{"compound": "HfS3", "space_group": "P2_1/m", "system": "Cr_S (site 2 of 3), 1 of 24 replaced", "method": "r2SCAN0", "net spin moment of the cell [μB]": 4, "largest spin moment on one atom [μB]": 3.712}
{"compound": "NiCo5NbTa", "space_group": "P4/mmm", "system": "Cu_Co (next to 8 Co and 4 Nb), 1 of 20 replaced", "method": "GGA-PBEsol", "substitution energy [eV]": 0.4}
{"compound": "AlLa3S6", "space_group": "R3", "method": "PET-MAD-S 1.6 (machine-learned potential)", "volume [Å³/atom]": 26}
{"compound": "CoMnO4", "space_group": "C2/m", "system": "2D sheet, 3L", "method": "MGGAC", "electron affinity [eV]": 8.0}
{"compound": "Zn5HgS4Te2", "space_group": "R3", "system": "V_S^0 (site 2 of 2), supercell size: 24 atoms", "method": "GGA-PBEsol", "theoretical widest gap near the Fermi level [eV]": 0.805, "theoretical gap between filled and empty levels [eV]": 0.805}
{"compound": "CoSeS", "space_group": "P3m1", "system": "2D sheet, 2L", "method": "DFT-LDA", "cleavage energy [J/m2]": 0.7}
{"compound": "HgCrF6", "space_group": "R-3", "system": "neutral Ar interstitial, 32-atom cell", "method": "B1WC", "remark": "doubtful", "theoretical widest gap near the Fermi level [eV]": 2.143}
{"compound": "Ge2Si5C", "space_group": "Cm", "system": "(010) surface, 7.3 Å film", "method": "GGA-PBEsol", "theoretical band gap [eV]": 0.3}